Simulation summary

a-InGaZnO4 cooled at a rate of 3 × 10¹² K/s, In atom (neighbours O at 2.11, 2.14, 2.16, 2.23, 2.24 and 2.42 Å; nearest metal In at 3.13 Å; 4.88 Å from the defect) at an O vacancy (charge +1; the missing O was bonded to 2 In and 1 Ga; nearest metals In at 2.0 Å, Ga at 2.0 Å, In at 2.1 Å, Ga at 3.3 Å and Zn at 3.5 Å)
functional: HSE06 on r2SCAN geometries
remark: not checked against measurements; a learned potential made the glass; it may ionize in a larger cell; this method's Ga and In couplings were 30 to 70% too small in two measured radicals; the isotropic part lacks core polarization; this form is never the stable one in HSE06
A_iso(¹¹⁵In): 62.9 MHz
principal hyperfine parameter A_ii of ¹¹⁵In (smallest in magnitude): 62.4 MHz
intermediate-magnitude principal value of the ¹¹⁵In hyperfine tensor: 62.5 MHz
A_max(¹¹⁵In) (hyperfine principal value of largest magnitude): 63.7 MHz

α-cristobalite SiO2(101) surface with 4.9 single silanol groups per nm², C atom (in a molecule with no bond to the surface; bonded to 3 H and C; one of 4 alike) of intact adsorbed SiH2(NEt2)2, coverage 0.61 per nm²
functional: r2SCAN ΔSCF on r2SCAN+rVV10 geometries
remark: its lab check passed, but had no case like this
C 1s BE (vs. E_vac of the adsorbate-free surface, one-point calibration to experiment): 290.58 eV

mono-Cl-terminated Si(100)-(2×1) (one Cl bonded to each dimer atom), etch step Cl2(g) → Cl (held as an anion, near the surface but with no covalent bond to it) + Cl (on a further Si and a further Si), with the surface's Si-Si parted (the first reaction of Cl2 near the Si-Si back bond of (*Si)SiCl3; once the site has reacted with 2 Cl2), 1.18 nm² cell
functional: rev-vdW-DF2//r2SCAN+rVV10
remark: not checked against measurements; includes the strain of a crowded layer
initial-state adsorption energy E_ads (negative values indicate binding): -0.17 eV
reaction energy referenced to the separated reactants: 0.40 eV

elementary step CHCCHCO* + * → CCCHCO* + H* on Ru(10-11)
functional: harmonic transition-state theory on RPBE//rev-vdW-DF2
log10 of the forward rate constant in s⁻¹ at 200 °C: 4.8
log10 of the forward rate constant in s⁻¹ at 300 °C: 6.4
log10 of the forward rate constant in s⁻¹ at 400 °C: 7.4
300 °C reverse rate constant per site at unit coverages, log10(k/s⁻¹): 6.1
log10 of the reactive sticking coefficient at 300 °C: 0.0

slab model of the orthorhombic Pbcn HfO2 (111) surface (free-standing, 8 cation layers), indexed on a 4.9 × 5.7 × 5.2 Å cell, bare
functional: PBEsol on r2SCAN+rVV10 geometries
remark: not checked against measurements
E_surf (mean of both faces): 1.37 J/m2
energy above the bulk monoclinic (P21/c) polymorph: 390.5 meV per cation
total energy of the corresponding bulk phase relative to the bulk m-phase (P21/c): 133.1 meV per cation
absolute difference in E_vac between the top and bottom surfaces: 0.00 eV

AlMe3 adsorbed on bare Mo(110), coverage 0.89 per nm², intact
functional: rev-vdW-DF2
remark: at best metastable, as a reacted form is lower in r2SCAN+rVV10
closest bonding distance of adsorbate Al to surface Mo: 2.70 angstrom

Cu(iPr-amd) adsorbed on Al-terminated θ-CuAl2(001) precovered with 21.9 Cu per nm², 1.83 nm² cell, iPr-amd: N,N'-diisopropylacetamidinate
functional: rev-vdW-DF2
remark: this method missed its lab check on clean surfaces; the surface itself rearranges; the layer rearranges into a lower form than its reference; the layer is metastable
chemisorption or physisorption energy (negative if bound): -4.43 eV
adsorption energy penalty vs. the clean surface (positive = weaker binding): -0.11 eV

GaN (space group P6_3mc) doped with 6.1×10²⁰ cm⁻³ of Sn replacing 1.39% of the Ga atoms, periodic array of neutral dopants, at the undoped r2SCAN lattice, no spin-orbit coupling
functional: DFT-r2SCAN
remark: the same calculation in HSE06 missed its lab check
Burstein–Moss shift of the undoped host at the same electron concentration in the rigid-band approximation: 1.088 eV
rigid-band electron optical effective mass of the undoped host at equal carrier density: 0.370 m_e
unscreened intraband plasma energy ħω_p of the dopant-free host with the Fermi level rigidly shifted to the same electron density: 1.51 eV

one W atom on free-standing monolayer 1H-WSe2 with a vacancy of one W and all its six Se neighbours
functional: RPBE on r2SCAN+rVV10 geometries
remark: not checked against measurements; the empty opening is metastable; leaving the opening costs more
penetration barrier through the sheet from the landing site: 0.95 eV

baddeleyite (zirconium(IV) oxide), cobalt substituting for zirconium (Co_Zr), in its lowest form at each charge
functional: DD-r2SCAN
remark: the supercell may bias an open shell's anisotropy; not checked against measurements
minimum principal component of the elastic dipole tensor for q = 0 (positive = expansive): -7.8 eV
intermediate eigenvalue of the elastic dipole tensor in charge state 0 (positive for lattice expansion): -3.3 eV
highest principal component of the elastic dipole tensor, P_max (charge state 0, positive for expansion of the host): 2.2 eV

otherwise bare InP(001)(2×4) mixed-dimer surface, reaction CH3* + H* → CH4(g) (recombinative desorption) at the two atoms of one dimer (In-CH3 and P-H), 2.77 nm² cell
functional: HSE06-D3(BJ)//r2SCAN+rVV10
remark: r2SCAN+rVV10 missed its lab check on barriers
reaction barrier: 1.62 eV
reverse barrier from the adsorbed products: 1.83 eV